DFT results

Ruddlesden–Popper Sr3Ti2O7 in I4/mmm, Cd substituting for Ti, 1 in 8 | DFT (PBEsol) (remark: doubtful: the moment doesn't fit the electron count, so bands are partly filled on this k-mesh) | net spin magnetisation per cell: 0.667 μB | highest spin moment of any atom: 0.194 μB
Mg2Zn6S2Te5I in Cm, middle pair | HSE06 hybrid DFT | computed gap between the highest occupied and lowest unoccupied levels: 1.778 eV
tetragonal Pd4Cu5(1 1 0) surface in I4/mmm, tetragonal, 5.7 Å film | MACE-MPA-0 (machine-learned potential) | surface energy per unit area: 1.38 J/m²
triclinic Al4GaN3As2 in P1, triclinic | r2SCAN meta-GGA (remark: doubtful) | hole effective mass (harmonic mean over directions): 1.494 m_0